Computed values

MoP (space group P-6m2), dissolved Pt, rich limits set by the pure elements or spontaneous vacancies, ignoring other compounds / optB86b-vdW on r²SCAN geometries (remark: not checked against measurements) / equilibrium interstitial diffusion activation energy Q in the Mo-rich limit, measured from its lowest-energy site: 5.74 eV / equilibrium interstitial diffusion activation energy Q in the P-rich limit, measured from its lowest-energy site: 6.63 eV
tungsten semicarbide (W2C) (space group No. 162), solute Sb atoms, element-rich limits at μ_i = μ_i(pure element) or where a vacancy formation energy reaches zero, other compounds neglected / RPBE on r²SCAN geometries (remark: not checked against measurements; a lower, disordered structure isn't counted; this route is in doubt) / equilibrium interstitial diffusion activation energy Q in the W-rich limit, measured from its lowest-energy site: 4.85 eV / equilibrium interstitial diffusion activation energy Q in the C-rich limit, measured from its lowest-energy site: 4.91 eV
tungsten mononitride (WN) (space group No. 221), solute Bi atoms, element-rich limits at μ_i = μ_i(pure element) or where a vacancy formation energy reaches zero, other compounds neglected / RPBE on r²SCAN geometries (remark: not checked against measurements; this route is in doubt) / equilibrium interstitial diffusion activation energy Q in the W-rich limit, measured from its lowest-energy site: 4.93 eV / equilibrium interstitial diffusion activation energy Q in the N-rich limit, measured from its lowest-energy site: 5.40 eV
vanadium mononitride (VN) (space group No. 187), solute Ga atoms, element-rich limits at μ_i = μ_i(pure element) or where a vacancy formation energy reaches zero, other compounds neglected / r²SCAN (remark: not checked against measurements) / equilibrium interstitial diffusion activation energy Q in the V-rich limit, measured from its lowest-energy site: 7.70 eV / equilibrium interstitial diffusion activation energy Q in the N-rich limit, measured from its lowest-energy site: 10.41 eV
TaSi2 (space group P6222), dissolved Sb, rich limits set by the pure elements or spontaneous vacancies, ignoring other compounds / PBEsol on r²SCAN geometries (remark: not checked against measurements) / equilibrium interstitial diffusion activation energy Q in the Ta-rich limit, measured from its lowest-energy site: 7.10 eV / equilibrium interstitial diffusion activation energy Q in the Si-rich limit, measured from its lowest-energy site: 6.22 eV
NiSi2 (space group Fm-3m), dissolved Na, rich limits set by the pure elements or spontaneous vacancies, ignoring other compounds / optB86b-vdW on r²SCAN geometries (remark: not checked against measurements) / equilibrium interstitial diffusion activation energy Q in the Ni-rich limit, measured from its lowest-energy site: 4.59 eV / equilibrium interstitial diffusion activation energy Q in the Si-rich limit, measured from its lowest-energy site: 4.10 eV
TiSi2 (space group Cmcm), dissolved Ta, rich limits set by the pure elements or spontaneous vacancies, ignoring other compounds / RPBE on r²SCAN geometries (remark: not checked against measurements) / equilibrium interstitial diffusion activation energy Q in the Ti-rich limit, measured from its lowest-energy site: 5.80 eV / equilibrium interstitial diffusion activation energy Q in the Si-rich limit, measured from its lowest-energy site: 7.13 eV
Ni2Si (space group Pnma), dissolved Mn, rich limits set by the pure elements or spontaneous vacancies, ignoring other compounds / PBEsol on r²SCAN geometries (remark: not checked against measurements) / equilibrium interstitial diffusion activation energy Q in the Ni-rich limit, measured from its lowest-energy site: 4.63 eV / equilibrium interstitial diffusion activation energy Q in the Si-rich limit, measured from its lowest-energy site: 4.71 eV